Simulation summary

Calculations on H loss from Si3H8* to give SiH3SiH2SiH2* and H* on the Si-terminated (110) facet of Mo3Si already carrying 14.8 F adatoms per nm² (simulation cell of 1.35 nm² in the surface plane) with optB88-vdW//rev-vdW-DF2 (remark: the same calculation in rev-vdW-DF2 missed its lab check on clean surfaces' barriers; the layer has a lower arrangement that the search missed; the surface itself rearranges; counts from the reactant's rearranged layer; the top may be too high, as its layer is in a higher form than the reactant's; may include a further rebuilding of the surface; any barrier to entering the layer is left out) yield an energy of the activated complex relative to the reactant in the gas phase of 0.17 eV.
Calculations on a Sn–H defect pair (Sn(Ga)–H(i)) in GaAs (gallium arsenide) (charge state 0) with r²SCAN (remark: such values missed their lab check; one k-point can split like atoms by about 0.3 eV) yield an As 3d ΔBE (initial state, defective minus perfect crystal, 3-atom average at 2.6 Å from the defect center) of 0.05 eV, an As 3d ΔBE (initial state, defective minus perfect crystal, 3-atom average at 3.5 Å from the defect center) of 0.01 eV, an As 3d binding energy shift relative to defect-free bulk in the initial-state approximation (single atom 3.7 Å from the defect centre) of -0.12 eV, an As 3d binding energy shift relative to defect-free bulk in the initial-state approximation (single atom 4.7 Å from the defect centre) of 0.05 eV and an As 3d ΔBE (initial state, defective minus perfect crystal, 3-atom average at 5.4 Å from the defect center) of -0.06 eV.
With HSE06 on r2SCAN geometries, we obtain for an O atom (bonded to 2 Ga and 2 Zn; to 1 In, 2 Ga and 1 Zn without the defect; 3.34 Å from the defect) at an O vacancy with one H 2.7 Å away (charge -1; as H on metal; the missing O was bonded to 1 In, 1 Ga and 1 Zn; the metals nearest to the vacant site are Zn at 1.8 Å, In at 1.8 Å, In at 2.8 Å, In at 2.9 Å and Ga at 3.1 Å) in amorphous mixed oxide of indium, gallium and zinc in the atomic proportions 4:2:3 (remark: such values missed their lab check; a learned potential made the glass; metals trap two of the electrons, and in HSE06 such forms are almost never as stable as charge +1) a ¹⁷O C_Q of -2.53 MHz.
With ωB97M-V/SMD//B3LYP-D4, we obtain for the aqueous cleavage of the Ge-Si bond of GeH2F-SiH3 (a cluster model of SiGe) by OH⁻ (3 further explicit waters, etchant at 1 mol/L, associative path) (remark: this method missed its lab check) a relative electronic energy of the pre-reactive complex (separated reactants set to zero) of -24.2 kJ mol⁻¹, an electronic energy change from the separated reactants to the first intermediate (adduct) of -78.1 kJ mol⁻¹, a relative electronic energy of the second intermediate (bond cleaved, new group at the center, separated reactants set to zero) of 17.4 kJ mol⁻¹, an E_rel(Int3) vs. separated reactants, bond broken, new group on the centre of 12.9 kJ mol⁻¹, an electronic energy of the 4th TS (H is transferred) minus the sum of the electronic energies of the isolated reactants of 30.1 kJ mol⁻¹ and an Eel(product complex) − Eel(separated reactants) of -91.9 kJ mol⁻¹.
Calculations on the gas-phase dissociation La(NMe2)3⁺ → La(NMe2)2 + NMe2⁺ (rearranged) with ωB97M-V//ωB97X-D3(BJ) (remark: not checked against measurements) yield a D(0 K) of 2.70 eV.
With LAK on r2SCAN geometries, we obtain for Re-doped β-Ga2O3 (C2/m, 8.33% of Ga sites substituted, 3.2×10²¹ cm⁻³) (periodically repeated neutral dopants, site with 6 O neighbors, r2SCAN lattice constants of the pristine host, no SOC) (remark: the same calculation in HSE06 missed its lab check; dopant states pin the Fermi level, so the carrier count is an estimate) a rigid-band electron optical mass along [100] of the dopant-free host at the same carrier concentration of 0.355 m_0, an optical effective mass along b of the undoped host in the rigid-band approximation at the same electron concentration of 0.352 m_0 and an optical effective mass perpendicular to the ab plane of the undoped host in the rigid-band approximation at the same electron concentration of 0.343 m_0.
Calculations on the aqueous cleavage of the Si-H bond of SiH2(SiH3)-H (a cluster model of silicon) by water (helped by H3PO4) (3 further explicit waters, etchant at 1 mol/L, direct path with no adduct) with ωB97M-V/SMD//B3LYP-D4 (remark: this method missed its lab check) yield a Gibbs free energy of activation ΔG‡ at 25 °C for the greatest climb from the reactants or any previously reached minimum of 136.0 kJ mol⁻¹, a log10 of the per-bond transition state theory rate in s⁻¹ at 25 °C in 1 M etchant of -11.0 and a base-10 logarithm of the second-order rate constant per bond in L/(mol·s) from the Eyring equation at 25 °C and infinite dilution of -11.0.
With PBEsol ΔSCF on HSE06 geometries, we obtain for an Al atom (bonded to 4 O at 1.72 to 1.77 Å; 2.0 Å from the defect's centre; 1.1 Å into the amorphous Al2O3 from the interface) at an O vacancy (charge +2; 0.5 Å into the amorphous Al2O3 from the interface) in a stack of amorphous ZrO2/amorphous Al2O3 heterostructure (remark: atoms' shifts narrowly missed their lab check; one small model of the interface; includes a wider rearrangement of the stack; the frozen core made Al's shifts 12% off in test molecules) an Al 2p core-level shift relative to the same atom in the defect-free structure of 0.28 eV, an Al 2p binding-energy shift excluding final-state screening, vs. the same atom with no defect of 0.33 eV and a final-state contribution to the Al 2p core-level shift relative to the same atom without the defect of -0.05 eV.
With r2SCAN+rVV10, we obtain for the band of the Zr-O stretch of OH bonded to Zr (mixed with the bend of OH bonded to Zr; 2 modes per cell) at the reacting site before the step Zr-O-H* + HfCl4 → Zr-O-HfCl3* + HCl (earlier: ZrCl4 binds at O-H and loses Cl as HCl, then H2O replaces the grafted group's Cl with OH, releasing HCl (three times)) on α-cristobalite SiO2(101) with 4.9 single silanols per nm² (1.6 nm² cell) (remark: such values missed their lab check in r2SCAN+rVV10; less sure, as it couples to atoms that were held) an intensity-weighted ⟨ν̃_harm⟩ of 548 cm^-1 and a harmonic frequency with H replaced by D of 521 cm^-1.
With DD-RSH-CAM, we obtain for substitutional Sc on the Ba site in tetragonal perovskite BaTiO3 (remark: the perfect host is probably unstable at 0 K; a further charge may be stable; this method missed its lab check) a q_max (stable charge states) of 1 e and a lowest thermodynamically stable charge state of 0.00 e.
With rev-vdW-DF2, we obtain for HCO* on Al-terminated D0₂₃ (tI16) ZrAl3(110) a Bader charge on the adsorbate (net) of -1.69 e, an adsorption-induced work function shift Δφ for a surface area of 1.47 nm² per adsorbate of 0.00 eV and a highest harmonic vibrational frequency of the adsorbate of 2964 cm^-1.
With CCSD(T)//ωB97X-D3(BJ), we obtain for the gas-phase electron-impact dissociative ionization e + WCl5(NH2) → WCl5⁺ + NH2 + 2e (remark: not checked against measurements; some of this molecule's thresholds have a large triples correction) a minimum energy thermochemically required for the reaction at 0 K of 10.97 eV.
Calculations on a Zn atom (bonded to 3 Pt of the surface) of the adsorbed product of the step ZnEt* → Zn* + Et* (earlier: ZnEt2 dissociates at its bond to Et) on bare Pt(111) surface (surface concentration Γ = 0.94 nm⁻²) with PBEsol ΔSCF on r2SCAN+rVV10 geometries (remark: its lab check passed, but had no case like this; the program warned about the relaxation's electronic state; its calibration, in a metal, may not carry over; the product may have lower forms) yield a Zn 2p3/2 core-level binding energy relative to EF (calibrated against one experimental peak) of 1020.91 eV.
Calculations on substitutional Ni on the Zn site in ZnO (zinc oxide) (spin magnetic moments of 3 and 2 μB in charge states +1 and 0, respectively) with HSE06 (remark: from an extrapolated curve; such barriers missed their lab check, and real ones can be far lower) yield a classical electron trapping barrier from configuration-coordinate potential energy curves, defect charge +1 before capture of 0.09 eV and a ΔEb for hole capture, q = 0 (classical, from potential energy curves along the configuration coordinate) of 0.01 eV.
Calculations on ordered P-for-Mo substitution (1 per 16 Mo sites) in Mo (Im-3m) (uncharged Mo15P ordered cell, symmetry Pm-3m, pulled along [100] under uniaxial stress) with r²SCAN yield a transverse strain ε⊥ orthogonal to [010] and the load under an applied tensile strain of 15% of -4.7 %.
With DLPNO-CCSD(T)/CBS//B3LYP-D4 plus ωB97M-V/SMD solvation, we obtain for the aqueous SiH2(GeH3)-GeH3 + HF reaction (Si–Ge cleavage, SiGe cluster model) (etchant 1 mol dm⁻³, 1 additional explicit solvent water, associative mechanism) (remark: this method missed its lab check) a Gibbs free energy of the reactant complex relative to the separated reactants at 25 °C of 29.4 kJ mol⁻¹, a G(adduct intermediate) − G(separated reactants) at 25 °C of 141.5 kJ mol⁻¹ and a G(TS2) − G(separated reactants) for Si–Ge bond breaking with H transfer at 25 °C of 145.7 kJ mol⁻¹.
With HSE06 on r2SCAN+rVV10 geometries, we obtain for Li/Zr co-substituted GaN in the layered hexagonal phase, kept flat, with cation-site fractions of 12.5% and 25%, respectively (zero stress, one Ga30Zr12Li6N48 special quasirandom structure (SQS)) (remark: not checked against measurements) a ΔEv relative to wurtzite (anion alignment) of 0.21 eV and a CBM relative to wurtzite CBM (aligned at the anions) of 0.04 eV.
With PBEsol, we obtain for the band of the symmetric stretch of H bonded to two B (one mode per cell) at the reacting site after the step N-H* + B2H6 → N-B2H5* + H2 on (0001) face of beta-Si3N4 carrying 6.0 NH2 sites and 6.0 NH sites per nm² (lateral cell size 1.5 nm²) (remark: not checked against measurements; the product may have lower forms; rough, from few k-points) an IR band intensity per simulation cell (sum over both field directions parallel to the surface) of 3.8 km/mol.
With PBEsol, we obtain for a freestanding nanowire (growth direction [100], diameter 0.48 nm) of Ni (Fm-3m) (6 atoms in one repeat length) a N_broken/N_bulk for bonds no longer than 2.94 Å in the ideal cut of 50 % and a fraction of undercoordinated atoms in the ideal bulk-cut structure of 100 %.
Calculations on a W atom (bonded to 1 O at 2.16 Å and 8 W at 2.63 to 3.20 Å; 3.2 Å from the defect's centre; in the electrode's outer plane) at a W vacancy (in the electrode's outer plane) in a stack of sandwich of non-crystalline SiO2 between tungsten (110) slabs enriched in oxygen by 1.8 atoms per nm² with r²SCAN (remark: one small model of the interface; the stack has a lower, rebuilt form) yield a q_Bader(W) in the ground state of 0.13 e.
With rev-vdW-DF2, we obtain for the reaction SiOCH(CH3)2* → CH3CH(CH3)O* + Si* on Si/Ti-terminated C54-TiSi2(131) (axes a < b < c) (remark: this method missed its lab check) an activation energy from the adsorbed reactant of 0.12 eV.
With LAK on r2SCAN geometries, we obtain for a Ga atom (neighbours O at 1.82, 1.84, 1.85 and 1.85 Å; nearest metal Ga at 2.94 Å; 2.8 Å from the defect) at interstitial H (charge +1; as a hydroxyl; nearest metals Ga at 2.4 Å, Zn at 2.7 Å, Ga at 2.8 Å, Zn at 2.8 Å and Ga at 3.4 Å) in amorphous Ga-Zn oxide (Ga:Zn = 1:1) (remark: such values missed their lab check; a learned potential made the glass) a ⁷¹Ga C_Q of 4.7 MHz and a quadrupolar asymmetry parameter ηQ of 0.30.
With r2SCAN on HSE06 geometries, we obtain for substitutional Se on the O site in bixbyite In2O3 (Ia-3) (charge +1, spin 1/2, about C1 symmetry, nucleus: O with 4 In at 2.13 to 2.27 Å, 3.19 Å from the atom with the most spin) (remark: this charge is never the stable one) a ¹⁷O quadrupole coupling constant of -2.00 MHz and a spin-up minus spin-down electron count in the atom's Voronoi cell of 0.059 electrons.
With harmonic transition-state theory on optB88-vdW//rev-vdW-DF2, we obtain for *CH3CH2CH3 → *CH3CH2CH2 + *H on the Co/Si-terminated CoSi2(110) facet (remark: the same calculation in rev-vdW-DF2 missed its lab check on barriers) a log10 of the forward rate constant in s⁻¹ at 200 °C of 1.8, a log10 of the forward rate constant in s⁻¹ at 300 °C of 3.5, a log10 of the forward rate constant in s⁻¹ at 400 °C of 4.8, a log₁₀(k_−1/s⁻¹), reverse step, per site with θ = 1 for each reacting adsorbate, T = 300 °C of 5.3 and a log10 of the reactive sticking coefficient at 300 °C of -8.0.
With r²SCAN, we obtain for a Bi–Te defect pair (Bi(Si)–Te(Si)) in Si (spin magnetic moments of 0 and 1 μB in charge states +3 and +2, respectively) (remark: one charge is never the lowest (negative U); the pair isn't bound at some charges; one charge would lose its carrier to a band; such values missed their lab check) an E_rel (q = +3, from the q = +2 geometry) of 0.18 eV, a mean number of phonons emitted (Huang–Rhys factor) on relaxing in charge state +3 from the charge +2 geometry of 16, an effective phonon frequency ħΩ for charge state +3 in the +3/+2 configuration coordinate diagram of 11 meV, an E_rel (q = +2, from the q = +3 geometry) of 0.10 eV, a mean number of phonons emitted (Huang–Rhys factor) on relaxing in charge state +2 from the charge +3 geometry of 12 and an effective phonon frequency ħΩ for charge state +2 in the +3/+2 configuration coordinate diagram of 8 meV.
Calculations on ZrO2, polar orthorhombic phase (Pca21) (-3% biaxially strained (011) film, homogeneous polarization reversal, O ions traversing the metal planes, Pbcm path) with PBEsol (remark: the same calculation in r2SCAN+rVV10 missed its lab check; real films switch at far lower fields) yield an ideal coercive field from the steepest point of the switching energy profile, forward of 13.7 MV/cm and a backward intrinsic coercive field (maximum-slope estimate from the switching path) of 13.6 MV/cm.
Calculations on an O atom (of a hydroxyl; neighbours Ga at 1.87 Å (which has 4 O), Ga at 2.15 Å (5 O), In at 2.34 Å (6 O); H at 0.995 Å; 1.0 Å from the defect) at interstitial H (charge +1; as a hydroxyl; nearest metals Ga at 2.2 Å, Zn at 2.4 Å, Ga at 2.7 Å, In at 2.8 Å and In at 2.9 Å) in amorphous mixed oxide of indium, gallium and zinc in the atomic proportions 1:4:1 with r²SCAN (remark: such values missed their lab check; a learned potential made the glass; the sign means little, as η is near 1) yield a ¹⁷O C_Q of 4.29 MHz and a quadrupolar asymmetry parameter ηQ of 0.90.
Calculations on oxygen vacancy near the a-La2O3/a-SiO2 interface (1.2 Å into the amorphous SiO2 from interface 1, total charge 0, reaction: Si-Si + HF → Si-F + H-Si) with HSE06 (remark: one path at one site in one model; may include a change elsewhere in the stack; not checked against measurements) yield a ΔE‡ (forward) of 1.60 eV.
Calculations on an In atom (with a share of the trapped electrons; neighbours O at 2.15, 2.16, 2.35 and 2.35 Å; nearest metal Zn at 2.96 Å; 1.63 Å from the defect) at an O vacancy with one H 3.8 Å away (charge -1; as H on metal; the missing O was bonded to 1 Ga and 2 Zn; the metals nearest to the vacant site are In at 1.6 Å, In at 1.8 Å, Zn at 1.9 Å, Zn at 3.5 Å and In at 3.6 Å) in amorphous mixed oxide of indium, gallium and zinc in the atomic proportions 5:1:3 with LAK on r2SCAN geometries (remark: such values missed their lab check, which had only other elements; a learned potential made the glass; it may ionize in a larger cell; metals trap two of the electrons, and in HSE06 such forms are almost never as stable as charge +1) yield a nuclear quadrupole interaction constant C_Q(¹¹⁵In) of 161 MHz and a quadrupolar asymmetry parameter ηQ of 0.40.
With rev-vdW-DF2, we obtain for an adlayer of CHC on Ir(100) (1.19 nm² cell) (remark: the surface itself rearranges; a forced packing, past saturation) an average formation energy per adsorbed species at 10.1 per square nanometre, relative to CH4 and H2 in the gas phase of 2.97 eV.
With r²SCAN, we obtain for an O atom (bonded to 2 In and 1 Zn at 1.92 to 2.04 Å) in amorphous mixed oxide of indium, gallium and zinc in the atomic proportions 2:1:3 (defect-free quenched configuration #7) (remark: such values missed their lab check; a learned potential made the glass) a ¹⁷O C_Q of 5.27 MHz and a quadrupolar asymmetry parameter ηQ of 0.68.
With r2SCAN ΔSCF on r2SCAN+rVV10 geometries, we obtain for an F atom (no bond to the surface; accepting an H bond from O) of reacted NF3 (split into FNO (with O from the slab, with no bond to the surface) and 2 × F (on Hf)) on (-111) face of monoclinic-phase HfO2 hydroxylated to 2.3 terminal and 2.3 bridging OH nm⁻² with 2.3 coadsorbed H2O nm⁻² (surface concentration Γ = 0.76 nm⁻²) (remark: not checked against measurements; other products may be lower) an initial-state term of ΔEB(F 1s) relative to F attached to N in NF3 gas of -3.48 eV.